Simulation summary

W-Pd compound W4Pd [Fmmm] by MACE-MPA-0 (machine-learned potential) → shear modulus (Hill average) 72.67 GPa, Young's modulus (Hill average) 202.1 GPa, Poisson's ratio (Hill average) 0.391, longitudinal speed of sound in a polycrystal 4.775 km/s, transverse speed of sound in a polycrystal 2.023 km/s, elastic Debye temperature 271.7 K